At the r²SCAN level, cubic Laves phase LaMg2 shows a calculated energy band gap of 0.00 eV. In the lab, LaMg2 (Fd-3m) shows a band gap of 0 eV (C15, a metal, no gap).
According to r²SCANh, Ni4In7SnO16 (P2/m, #10) has a calculated energy band gap of 0.00 eV.
According to HSE, ZnIn2S4 (zinc thioindate) (R3m, #160) has a calculated energy band gap of 1.08 eV. Experimentally, ZnIn2S4 (phase not stated) has a band gap of 2.6 eV (single crystal, photoelectric measurements).
At the HSE06 with spin-orbit coupling level, Hg3W8Se16 (P-3m1, #164) shows a calculated energy band gap of 1.58 eV.
At the r²SCAN level, CaRh2O4 (Pnma, #62) shows a calculated energy band gap of 1.22 eV.
According to r²SCAN, NaScSi (P4/nmm) has a calculated energy band gap of 0.70 eV.
At the HSE level, Gd3Au5O12 (P-1) shows a calculated energy band gap of 2.94 eV.
According to r²SCAN, YMo2Al4B (I4/mmm, #139) has a calculated energy band gap of 0.00 eV.
According to DD-r²SCANH with spin-orbit coupling, AlSiAs (P3m1, #156) has a calculated energy band gap of 1.73 eV.
According to HSE, BaIn2Se2 (R-3m, #166) has a calculated energy band gap of 1.21 eV.
At the HSE level, GdMn2O5 (Pbam, #55) shows a calculated energy band gap of 3.04 eV.
At the r²SCAN level, Co3IrO6 (R3, #146) shows a calculated energy band gap of 0.62 eV.